| Formula | Symmetry | System | Functional | Remark | Computed minimum direct band gap [eV] | lab value |
|---|---|---|---|---|---|---|
| ordered CdSe0.5Te0.5 | R3m, #160 | (0001) plane strained biaxially by +1% | PBE0@PBE | - | 1.603 | - |
| HfSnPb2O6 | P4/mmm, #123 | - | PBE0 | - | 4.320 | - |
| Sc2YLaO6 | P-3m1, #164 | - | PBEsol | - | 3.225 | - |
| LuSi2NbO8 | I-4m2, #119 | (100) plane strained biaxially by +2.4% | HSE06@PBE | - | 4.986 | - |
| CuPt-ordered In2PAs | R3m | - | HSE06 | - | 0.907 | - |
| ordered Sc0.75In0.25N | C2/m, #12 | - | PBE | - | 0.993 | - |
| In3P2As | P3m1 | -1.5% biaxial strain in the (0001) plane | HSE06 | - | 1.014 | - |
| GeSi11 | P3m1 | - | GFN1-xTB (tight binding) | - | 1.139 | - |
| orthorhombic NbKO3 | - | (100) in-plane biaxial strain of +2%, no out-of-plane cell relaxation | HSE06@PBE | - | 4.963 | - |
| GaS | - | two-dimensional crystal, at the lattice parameters of GaSe | HSE06@PBE | - | 2.204 | - |
| ordered Sc0.25In0.75N | Pm, #6 | - | HSE06 | - | 1.689 | - |
| ordered Sn0.125Si0.875C | R3m, #160 | (0001) plane strained biaxially by +0.5% | GFN1-xTB (tight binding) | - | 2.531 | - |
| 2H-AlP | - | +3% strain applied along the [11-20] axis | HSE06 | - | 2.910 | unstrained AlP (zincblende, F-43m): smallest direct gap = 3.62 eV (298 K) |
| rutile SnO2 | - | - | GW (G0W0 from LDA) | - | 2.707 | band gap = 3.7 eV (n-type) |
| La3BaSb3S | P-6m2, #187 | external pressure of 6 GPa | PBEsol | - | 0.867 | - |
| VTaSc2O8 | I-4, #82 | - | PBE0 | - | 4.856 | - |
| YAlO3 | Imma | - | r2SCAN | - | 4.948 | - |
| perovskite InLaO3 | - | +0.75% strain applied along the [010] axis | HSE06@PBE | - | 4.015 | - |
| CdHgSe2 | P-4m2 | - | r²SCANh | - | 0.704 | - |
| Cu7InO4 | R-3m, #166 | external pressure of 2 GPa | PBE+U+D3(BJ) | - | 0.452 | - |
| CuAu-ordered Al0.5Ga0.5N | - | (001) plane strained biaxially by -1% | LDA | - | 2.996 | - |
| GeBi2Se2Te2 | - | two-dimensional crystal | rev-vdW-DF2 | doubtful: the gap is so narrow that the bands may be crossed or inverted | 0.375 | - |
| Li6PBi | P-6m2, #187 | - | PBE0 | - | 2.298 | - |
| TaVNb2O10 | Cm | at 2.5 GPa | r2SCAN | doubtful: the cells may differ in a second way, such as a distortion that only some of them made, so their differences needn't come from the stated change | 1.406 | - |
| ordered Mo0.5W0.5Te2 | C2/m, #12 | -1.5% strain applied along the [010] axis | rVV10 | - | 0.908 | - |
| TaScO4 | P-4m2, #115 | external pressure of 6 GPa | LDA | - | 2.906 | - |
| Zr2HfSr3O9 | Cmmm, #65 | - | PBE | - | 3.702 | - |
| ordered AlP0.5As0.5 | Pmn21, #31 | - | PBE0 | - | 2.806 | - |
| Bi2RbCsF8 | P2/m, #10 | (010) plane strained biaxially by -1% | PBEsol | - | 4.519 | - |
| MoS2 | R3m | on the lattice of MoSe2 | GLLB-SC | - | 1.488 | - |
| La3LuO6 | Cm | - | PBEsol | - | 3.910 | - |
| PbSi5N8 | R-3m, #166 | (0001) plane strained biaxially by +4.5% | PBE | - | 0.793 | - |